Relaxed structures from a DFT study of interstitial Mg at the threading edge (a-type) dislocation in AlN (P63mc)

They can include metastable forms and reference structures, such as a clean host or a free molecule. Learned potentials proposed many of the starting structures, and made any amorphous part.

The defect in the perfect supercell (Al336MgN336, charge -1, net moment 1 μB), relaxed in r2SCAN:
673
Lattice="17.088 -18.8346 0 20.1949 18.8346 0 0 0 9.9566" pbc="T T T"
Al 15.565 -14.41 0.051
Al 18.701 -14.331 0.137
N 17.144 -15.399 0.319
Mg 16.968 -17.478 0.546
N 17.089 -11.632 1.841
N 21.804 -14.333 1.881
N 10.869 -11.657 1.881
N 13.961 -11.633 1.855
N 20.229 -11.618 1.858
N 23.315 -11.649 1.888
N 9.319 -8.968 1.882
N 12.42 -8.958 1.877
N 15.531 -8.955 1.875
N 18.646 -8.953 1.878
N 24.861 -8.963 1.886
N 21.762 -8.949 1.881
N 7.768 -6.281 1.884
N 10.872 -6.274 1.882
N 13.979 -6.271 1.881
N 17.088 -6.269 1.881
N 20.198 -6.268 1.883
N 23.307 -6.269 1.885
N 26.41 -6.277 1.887
N 29.513 -6.283 1.888
N 6.216 -3.593 1.883
N 9.322 -3.588 1.884
N 12.427 -3.585 1.884
N 15.534 -3.583 1.884
N 18.641 -3.581 1.885
N 21.749 -3.582 1.886
N 24.855 -3.584 1.887
N 27.958 -3.59 1.887
N 31.063 -3.597 1.887
N 1.555 -0.895 1.854
N 4.667 -0.906 1.879
N 7.772 -0.899 1.884
N 10.877 -0.897 1.885
N 13.982 -0.895 1.886
N 17.088 -0.894 1.886
N 20.194 -0.894 1.887
N 23.299 -0.894 1.887
N 26.404 -0.896 1.887
N 29.507 -0.901 1.887
N 32.61 -0.909 1.888
N 35.713 -0.909 1.87
N 3.112 1.779 1.871
N 6.229 1.798 1.883
N 9.33 1.794 1.886
N 12.432 1.794 1.887
N 15.536 1.794 1.887
N 18.641 1.795 1.887
N 21.746 1.795 1.887
N 24.849 1.795 1.887
N 27.951 1.794 1.886
N 31.049 1.793 1.885
N 34.161 1.775 1.874
N 7.789 4.488 1.888
N 10.884 4.485 1.888
N 13.985 4.484 1.888
N 17.089 4.483 1.888
N 20.194 4.484 1.887
N 23.298 4.484 1.887
N 26.401 4.485 1.885
N 29.5 4.486 1.883
N 32.588 4.488 1.867
N 9.328 7.178 1.888
N 12.43 7.173 1.888
N 15.536 7.172 1.888
N 18.642 7.172 1.888
N 21.747 7.173 1.887
N 24.853 7.174 1.886
N 27.958 7.175 1.884
N 10.876 9.865 1.888
N 13.98 9.859 1.888
N 17.087 9.859 1.888
N 20.195 9.86 1.887
N 23.301 9.862 1.886
N 26.408 9.863 1.884
N 15.53 12.543 1.888
N 18.64 12.546 1.887
N 21.747 12.55 1.885
N 24.856 12.55 1.884
N 17.08 15.224 1.887
N 20.192 15.24 1.888
N 23.303 15.235 1.879
N 15.455 -14.299 1.998
N 18.748 -14.269 2.054
Al 17.099 -15.25 2.291
Al 15.524 -12.503 2.449
N 17.071 -17.151 2.477
Al 13.934 -15.258 2.461
Al 20.269 -15.252 2.467
Al 12.43 -12.558 2.463
Al 18.664 -12.467 2.463
Al 21.755 -12.548 2.477
Al 10.875 -9.866 2.469
Al 13.975 -9.855 2.462
Al 17.087 -9.851 2.46
Al 23.305 -9.86 2.475
Al 26.409 -9.866 2.477
Al 20.208 -9.843 2.468
Al 9.322 -7.176 2.472
Al 12.426 -7.171 2.47
Al 15.534 -7.168 2.469
Al 18.642 -7.166 2.47
Al 21.752 -7.164 2.474
Al 24.855 -7.173 2.476
Al 27.96 -7.177 2.477
Al 4.663 -4.49 2.471
Al 7.769 -4.487 2.473
Al 10.874 -4.483 2.473
Al 13.981 -4.481 2.473
Al 17.088 -4.48 2.473
Al 20.195 -4.479 2.474
Al 23.302 -4.479 2.476
Al 26.406 -4.484 2.477
Al 29.51 -4.489 2.477
Al 3.111 -1.804 2.46
Al 6.218 -1.798 2.474
Al 9.322 -1.794 2.474
Al 12.428 -1.793 2.475
Al 15.534 -1.792 2.475
Al 18.641 -1.791 2.475
Al 21.747 -1.791 2.476
Al 24.853 -1.792 2.477
Al 27.957 -1.796 2.477
Al 31.06 -1.801 2.478
Al 34.161 -1.816 2.474
Al 4.679 0.894 2.464
Al 7.774 0.897 2.474
Al 10.878 0.897 2.476
Al 13.982 0.897 2.476
Al 17.088 0.898 2.477
Al 20.194 0.898 2.477
Al 23.299 0.898 2.477
Al 26.403 0.897 2.477
Al 29.505 0.895 2.476
Al 32.6 0.892 2.472
Al 6.236 3.594 2.486
Al 9.33 3.588 2.478
Al 12.431 3.587 2.478
Al 15.536 3.587 2.477
Al 18.641 3.587 2.477
Al 21.747 3.588 2.477
Al 24.852 3.588 2.476
Al 27.956 3.588 2.475
Al 31.055 3.59 2.474
Al 7.771 6.28 2.477
Al 10.875 6.277 2.478
Al 13.981 6.276 2.478
Al 17.088 6.276 2.478
Al 20.195 6.277 2.477
Al 23.302 6.278 2.476
Al 26.409 6.278 2.475
Al 29.516 6.278 2.471
Al 12.426 8.965 2.478
Al 15.533 8.965 2.478
Al 18.641 8.965 2.477
Al 21.749 8.966 2.476
Al 24.856 8.967 2.475
Al 27.964 8.967 2.473
Al 13.976 11.652 2.478
Al 17.086 11.653 2.477
Al 20.195 11.655 2.476
Al 23.302 11.656 2.474
Al 26.411 11.656 2.473
Al 15.525 14.337 2.478
Al 18.639 14.342 2.477
Al 21.747 14.346 2.474
Al 20.19 17.046 2.467
Al 1.646 0.846 2.597
Al 35.607 0.83 2.625
N 13.914 -15.28 4.336
N 20.268 -15.279 4.332
N 15.528 -12.462 4.32
N 18.65 -12.432 4.318
N 12.428 -12.555 4.368
N 21.747 -12.552 4.381
N 10.872 -9.863 4.37
N 23.306 -9.859 4.375
N 26.41 -9.865 4.377
N 13.971 -9.842 4.363
N 17.086 -9.827 4.361
N 20.209 -9.832 4.368
N 9.322 -7.176 4.372
N 12.425 -7.165 4.37
N 15.532 -7.157 4.368
N 18.644 -7.156 4.369
N 21.754 -7.158 4.373
N 24.856 -7.172 4.376
N 27.959 -7.178 4.377
N 4.669 -4.499 4.37
N 7.772 -4.49 4.373
N 10.875 -4.482 4.373
N 13.981 -4.477 4.372
N 17.088 -4.474 4.372
N 20.196 -4.474 4.373
N 23.302 -4.477 4.375
N 26.405 -4.485 4.376
N 29.508 -4.492 4.377
N 3.124 -1.825 4.362
N 6.226 -1.805 4.372
N 9.327 -1.796 4.374
N 12.43 -1.792 4.374
N 15.535 -1.789 4.374
N 18.641 -1.788 4.375
N 21.747 -1.789 4.375
N 24.851 -1.792 4.376
N 27.954 -1.798 4.376
N 31.055 -1.806 4.377
N 34.155 -1.827 4.373
N 1.68 0.823 4.442
N 4.708 0.88 4.358
N 7.787 0.893 4.373
N 10.883 0.896 4.375
N 13.985 0.898 4.376
N 17.089 0.899 4.376
N 20.194 0.899 4.376
N 23.298 0.898 4.376
N 26.399 0.896 4.376
N 29.496 0.891 4.375
N 32.582 0.883 4.372
N 6.232 3.589 4.386
N 9.33 3.587 4.378
N 12.432 3.587 4.377
N 15.536 3.587 4.377
N 18.641 3.588 4.377
N 21.746 3.588 4.376
N 24.85 3.588 4.376
N 27.952 3.587 4.375
N 31.049 3.587 4.375
N 7.771 6.281 4.377
N 10.876 6.278 4.377
N 13.982 6.276 4.377
N 17.088 6.276 4.377
N 20.195 6.277 4.377
N 23.301 6.277 4.376
N 26.406 6.278 4.375
N 29.512 6.279 4.372
N 12.426 8.965 4.377
N 15.533 8.964 4.377
N 18.641 8.964 4.377
N 21.748 8.965 4.376
N 24.855 8.966 4.375
N 27.962 8.967 4.373
N 13.975 11.65 4.377
N 17.085 11.651 4.377
N 20.194 11.652 4.375
N 23.303 11.653 4.374
N 26.412 11.653 4.373
N 15.521 14.332 4.376
N 18.638 14.338 4.375
N 21.749 14.34 4.373
N 20.192 17.036 4.371
N 17.086 -15.193 4.496
N 35.599 0.821 4.457
Al 17.085 -17.12 4.675
Al 18.734 -14.263 4.741
Al 15.443 -14.28 4.773
Al 21.752 -14.354 4.999
Al 10.877 -11.661 4.958
Al 23.3 -11.659 4.966
Al 13.977 -11.636 4.963
Al 17.087 -11.626 4.951
Al 20.202 -11.627 4.974
Al 9.322 -8.971 4.961
Al 12.424 -8.96 4.959
Al 15.53 -8.954 4.953
Al 18.645 -8.954 4.954
Al 21.756 -8.954 4.964
Al 24.856 -8.968 4.966
Al 7.769 -6.282 4.962
Al 10.873 -6.276 4.962
Al 13.979 -6.272 4.96
Al 17.088 -6.271 4.959
Al 20.197 -6.27 4.962
Al 23.305 -6.271 4.965
Al 26.407 -6.279 4.966
Al 29.512 -6.283 4.966
Al 6.218 -3.594 4.962
Al 9.322 -3.588 4.963
Al 12.427 -3.585 4.963
Al 15.534 -3.584 4.963
Al 18.641 -3.583 4.963
Al 21.748 -3.583 4.965
Al 24.855 -3.585 4.966
Al 27.958 -3.59 4.966
Al 31.062 -3.595 4.966
Al 1.574 -0.944 4.987
Al 4.669 -0.903 4.956
Al 7.772 -0.898 4.962
Al 10.876 -0.896 4.964
Al 13.982 -0.896 4.965
Al 17.088 -0.895 4.965
Al 20.194 -0.894 4.965
Al 23.3 -0.895 4.966
Al 26.405 -0.896 4.966
Al 29.508 -0.9 4.965
Al 32.612 -0.905 4.964
Al 35.705 -0.94 5.009
Al 3.173 1.796 4.976
Al 6.234 1.793 4.966
Al 9.329 1.794 4.966
Al 12.431 1.794 4.966
Al 15.535 1.794 4.966
Al 18.641 1.795 4.966
Al 21.747 1.795 4.966
Al 24.851 1.795 4.966
Al 27.953 1.794 4.965
Al 31.049 1.792 4.965
Al 34.121 1.793 5
Al 7.773 4.486 4.972
Al 10.877 4.484 4.968
Al 13.982 4.484 4.967
Al 17.088 4.484 4.967
Al 20.194 4.484 4.966
Al 23.3 4.484 4.966
Al 26.405 4.485 4.965
Al 29.508 4.485 4.965
Al 32.61 4.481 4.974
Al 9.32 7.175 4.967
Al 12.426 7.172 4.967
Al 15.534 7.172 4.967
Al 18.641 7.172 4.966
Al 21.748 7.173 4.966
Al 24.856 7.173 4.965
Al 27.964 7.174 4.963
Al 10.873 9.863 4.967
Al 13.978 9.859 4.967
Al 17.087 9.86 4.966
Al 20.195 9.861 4.966
Al 23.303 9.862 4.965
Al 26.411 9.862 4.963
Al 15.529 12.544 4.966
Al 18.64 12.548 4.966
Al 24.859 12.548 4.963
Al 21.748 12.55 4.964
Al 17.076 15.226 4.965
Al 20.193 15.24 4.961
Al 23.311 15.229 4.96
N 17.092 -17.188 6.637
Al 17.088 -15.141 6.638
N 15.417 -14.246 6.638
N 18.755 -14.192 6.582
N 3.163 1.784 6.846
N 21.722 -14.366 6.893
N 10.871 -11.659 6.857
N 23.305 -11.658 6.864
N 13.972 -11.634 6.862
N 17.085 -11.637 6.854
N 20.211 -11.618 6.871
N 9.32 -8.97 6.861
N 12.422 -8.958 6.859
N 15.532 -8.953 6.853
N 18.643 -8.951 6.855
N 24.858 -8.966 6.865
N 21.759 -8.95 6.862
N 7.769 -6.282 6.862
N 10.873 -6.275 6.861
N 13.979 -6.27 6.86
N 17.088 -6.267 6.859
N 20.197 -6.268 6.862
N 23.306 -6.269 6.864
N 26.408 -6.278 6.865
N 29.513 -6.284 6.866
N 6.219 -3.595 6.862
N 9.323 -3.588 6.863
N 12.428 -3.584 6.863
N 15.534 -3.582 6.862
N 18.642 -3.581 6.863
N 21.749 -3.582 6.864
N 24.855 -3.584 6.865
N 27.958 -3.59 6.866
N 31.062 -3.596 6.866
N 1.57 -0.963 6.873
N 4.671 -0.907 6.859
N 7.775 -0.9 6.863
N 10.878 -0.897 6.864
N 13.982 -0.895 6.864
N 17.088 -0.894 6.864
N 20.194 -0.893 6.865
N 23.3 -0.894 6.865
N 26.404 -0.896 6.865
N 29.506 -0.901 6.865
N 32.611 -0.905 6.865
N 35.712 -0.949 6.887
N 6.234 1.79 6.865
N 9.33 1.793 6.865
N 12.432 1.794 6.865
N 15.536 1.795 6.865
N 18.641 1.795 6.865
N 21.746 1.795 6.865
N 24.85 1.795 6.865
N 27.953 1.793 6.865
N 31.054 1.789 6.863
N 34.151 1.801 6.878
N 7.769 4.485 6.869
N 10.877 4.484 6.867
N 13.983 4.483 6.866
N 17.088 4.483 6.866
N 20.194 4.484 6.866
N 23.299 4.484 6.865
N 26.404 4.484 6.864
N 29.509 4.483 6.864
N 32.62 4.478 6.872
N 9.323 7.175 6.867
N 12.428 7.172 6.866
N 15.535 7.171 6.866
N 18.641 7.171 6.866
N 21.748 7.172 6.865
N 24.854 7.173 6.864
N 27.961 7.173 6.863
N 10.874 9.863 6.866
N 13.979 9.858 6.866
N 17.087 9.857 6.866
N 20.194 9.859 6.865
N 23.302 9.86 6.864
N 26.41 9.861 6.863
N 15.528 12.541 6.865
N 18.639 12.543 6.865
N 21.749 12.545 6.864
N 24.859 12.545 6.863
N 17.075 15.22 6.863
N 20.192 15.225 6.861
N 23.311 15.224 6.861
Al 1.588 0.874 7.312
Al 14.048 -15.235 7.448
Al 12.434 -12.561 7.442
Al 15.534 -12.57 7.418
Al 18.65 -12.556 7.412
Al 21.739 -12.568 7.448
Al 10.878 -9.868 7.448
Al 13.981 -9.856 7.446
Al 17.088 -9.856 7.439
Al 20.2 -9.845 7.45
Al 12.427 -7.171 7.45
Al 15.535 -7.169 7.447
Al 18.641 -7.167 7.448
Al 6.221 -1.798 7.449
Al 35.734 0.899 7.414
Al 21.749 14.342 7.45
Al 20.03 -15.255 7.482
Al 23.3 -9.867 7.452
Al 26.406 -9.868 7.455
Al 9.323 -7.178 7.451
Al 21.751 -7.165 7.452
Al 24.854 -7.175 7.454
Al 27.959 -7.178 7.455
Al 4.668 -4.496 7.452
Al 7.771 -4.488 7.452
Al 10.875 -4.484 7.452
Al 13.981 -4.481 7.451
Al 17.088 -4.48 7.451
Al 20.195 -4.479 7.453
Al 23.302 -4.48 7.454
Al 26.406 -4.485 7.455
Al 29.51 -4.489 7.455
Al 3.127 -1.816 7.45
Al 9.324 -1.795 7.452
Al 12.429 -1.793 7.453
Al 15.535 -1.792 7.453
Al 18.641 -1.791 7.454
Al 21.747 -1.791 7.455
Al 24.853 -1.792 7.455
Al 27.957 -1.795 7.455
Al 31.061 -1.798 7.454
Al 34.155 -1.817 7.457
Al 4.678 0.898 7.452
Al 7.775 0.897 7.455
Al 10.878 0.897 7.455
Al 13.982 0.897 7.455
Al 17.088 0.898 7.455
Al 20.194 0.898 7.455
Al 23.3 0.898 7.455
Al 26.404 0.897 7.455
Al 29.509 0.895 7.455
Al 32.614 0.897 7.461
Al 6.193 3.589 7.453
Al 9.318 3.588 7.455
Al 12.428 3.587 7.455
Al 15.535 3.587 7.456
Al 18.641 3.587 7.455
Al 21.748 3.588 7.455
Al 24.854 3.588 7.455
Al 27.961 3.587 7.454
Al 31.074 3.585 7.452
Al 7.763 6.277 7.455
Al 10.872 6.276 7.456
Al 13.98 6.276 7.456
Al 17.088 6.276 7.456
Al 20.195 6.277 7.455
Al 23.302 6.277 7.455
Al 26.41 6.277 7.453
Al 29.519 6.276 7.45
Al 12.424 8.964 7.456
Al 15.532 8.964 7.456
Al 18.641 8.965 7.455
Al 21.749 8.966 7.454
Al 24.857 8.966 7.453
Al 27.965 8.966 7.452
Al 13.975 11.651 7.456
Al 17.085 11.652 7.455
Al 20.194 11.654 7.454
Al 23.304 11.654 7.453
Al 26.413 11.654 7.452
Al 15.524 14.335 7.455
Al 18.636 14.34 7.452
Al 20.188 17.023 7.458
Al 17.486 -16.119 8.637
N 12.426 -12.559 9.341
N 15.548 -12.609 9.336
N 18.653 -12.584 9.344
N 21.765 -12.544 9.349
N 10.875 -9.867 9.348
N 13.986 -9.867 9.343
N 17.09 -9.863 9.337
N 20.198 -9.849 9.346
N 12.429 -7.174 9.349
N 15.535 -7.17 9.347
N 18.641 -7.166 9.348
N 3.117 -1.801 9.348
N 6.22 -1.799 9.35
N 35.642 0.808 9.311
N 1.506 0.932 9.278
N 31.059 3.583 9.349
N 13.991 -15.253 9.365
N 20.235 -15.221 9.421
N 23.306 -9.858 9.352
N 26.41 -9.865 9.355
N 9.322 -7.177 9.351
N 21.75 -7.164 9.351
N 24.855 -7.172 9.354
N 27.959 -7.178 9.355
N 4.664 -4.491 9.351
N 7.771 -4.488 9.351
N 10.876 -4.484 9.351
N 13.982 -4.481 9.351
N 17.088 -4.478 9.351
N 20.194 -4.478 9.352
N 23.301 -4.479 9.354
N 26.404 -4.485 9.354
N 29.506 -4.492 9.355
N 9.325 -1.796 9.352
N 12.43 -1.793 9.353
N 15.535 -1.791 9.353
N 18.641 -1.789 9.353
N 21.746 -1.79 9.354
N 24.85 -1.792 9.354
N 27.952 -1.797 9.354
N 31.05 -1.806 9.354
N 34.126 -1.848 9.352
N 4.664 0.894 9.353
N 7.775 0.893 9.354
N 10.879 0.896 9.354
N 13.984 0.897 9.354
N 17.089 0.899 9.354
N 20.193 0.899 9.354
N 23.298 0.898 9.354
N 26.4 0.896 9.354
N 29.499 0.892 9.354
N 32.587 0.883 9.357
N 6.24 3.586 9.351
N 9.332 3.586 9.354
N 12.433 3.587 9.355
N 15.537 3.587 9.355
N 18.642 3.588 9.355
N 21.747 3.588 9.355
N 24.852 3.588 9.354
N 27.956 3.587 9.353
N 7.774 6.281 9.356
N 10.877 6.277 9.355
N 13.982 6.276 9.356
N 17.088 6.276 9.355
N 20.195 6.277 9.355
N 23.301 6.277 9.354
N 26.407 6.278 9.353
N 29.514 6.278 9.35
N 12.426 8.964 9.355
N 15.533 8.963 9.355
N 18.641 8.964 9.355
N 21.749 8.965 9.354
N 24.856 8.966 9.353
N 27.963 8.967 9.351
N 13.973 11.648 9.355
N 17.084 11.65 9.355
N 20.195 11.652 9.354
N 23.303 11.654 9.353
N 26.411 11.655 9.352
N 15.517 14.326 9.354
N 18.636 14.336 9.354
N 21.748 14.342 9.351
N 20.185 17.022 9.357
Al 21.788 -14.336 9.942
Al 10.88 -11.663 9.937
Al 13.993 -11.678 9.917
Al 17.092 -11.676 9.904
Al 20.206 -11.653 9.92
Al 23.307 -11.653 9.944
Al 9.325 -8.972 9.939
Al 12.433 -8.973 9.935
Al 15.538 -8.971 9.932
Al 18.64 -8.967 9.934
Al 21.751 -8.962 9.94
Al 24.856 -8.966 9.943
Al 7.77 -6.281 9.941
Al 10.876 -6.28 9.939
Al 13.982 -6.278 9.938
Al 17.088 -6.275 9.938
Al 20.194 -6.274 9.94
Al 23.302 -6.274 9.943
Al 26.407 -6.278 9.944
Al 29.511 -6.284 9.945
Al 6.216 -3.59 9.94
Al 9.322 -3.589 9.941
Al 12.428 -3.587 9.941
Al 15.534 -3.586 9.941
Al 18.641 -3.585 9.942
Al 21.747 -3.585 9.943
Al 24.854 -3.586 9.944
Al 27.957 -3.59 9.944
Al 31.06 -3.596 9.943
Al 1.556 -0.893 9.888
Al 4.666 -0.896 9.937
Al 7.77 -0.898 9.941
Al 10.875 -0.897 9.942
Al 13.981 -0.896 9.943
Al 17.087 -0.896 9.943
Al 20.194 -0.895 9.943
Al 23.299 -0.895 9.944
Al 26.404 -0.896 9.944
Al 29.506 -0.899 9.943
Al 32.603 -0.906 9.943
Al 35.671 -0.948 9.903
Al 3.091 1.8 9.921
Al 6.216 1.798 9.94
Al 9.323 1.794 9.943
Al 12.429 1.793 9.944
Al 15.535 1.794 9.944
Al 18.641 1.794 9.944
Al 21.747 1.795 9.944
Al 24.852 1.795 9.944
Al 27.955 1.794 9.943
Al 31.055 1.793 9.942
Al 34.172 1.768 9.914
Al 7.778 4.485 9.943
Al 10.878 4.483 9.945
Al 13.982 4.483 9.945
Al 17.088 4.483 9.945
Al 20.195 4.484 9.944
Al 23.301 4.484 9.944
Al 26.407 4.484 9.943
Al 29.515 4.483 9.94
Al 32.626 4.478 9.927
Al 9.322 7.175 9.945
Al 12.427 7.172 9.945
Al 15.534 7.172 9.945
Al 18.642 7.172 9.945
Al 21.749 7.173 9.944
Al 24.856 7.174 9.943
Al 27.965 7.173 9.941
Al 10.872 9.863 9.945
Al 13.978 9.858 9.945
Al 17.087 9.859 9.945
Al 20.195 9.861 9.944
Al 23.303 9.863 9.943
Al 26.411 9.863 9.941
Al 15.527 12.541 9.945
Al 18.64 12.547 9.943
Al 21.749 12.552 9.942
Al 24.858 12.552 9.941
Al 17.07 15.214 9.945
Al 20.192 15.236 9.945
Al 23.303 15.241 9.938
